Calculated properties

Cs2PtS2 (Immm) | r2SCAN | r2SCAN high-frequency relative permittivity 5.34
AlBO3 (C2/c) | r2SCAN | D_calc 3.55 g cm⁻³ | cohesive energy (E_coh) 6.57 eV per atom
Cs2RhO2 (Immm) | r2SCAN | D_calc 6.49 g cm⁻³ | formation energy ΔEcp relative to the most competing phases 142 meV/atom | cohesive energy (E_coh) 3.50 eV per atom | total density of states (TDOS) at EF 0.17 per eV per atom
AgHgSbSe2S (Cmc21) | HSE06 | theoretical band-gap energy 1.38 eV